Calculated properties

Compound; Space group; Case; Functional; Average volume per atom [Å³/atom]
chalcopyrite MgSiAs2; I-42d; -1.5% biaxial strain in the (001) plane; LDA; 22.7
La4Y4Bi3Sb; I4mm; -; HSE; 32.2